[DFT (r2SCAN)] Hf2Fe3Pt (P63/mmc): states at the Fermi level = 0.34 per eV per atom
[r2SCAN+U] nickel(II) molybdate (No. 14): bulk over shear modulus = 2.00, longitudinal sound speed = 5.61 km/s, transverse sound speed = 3.07 km/s, mean sound speed = 3.43 km/s, Debye temperature = 437 K, minimum lattice thermal conductivity = 1.2 W/(m K)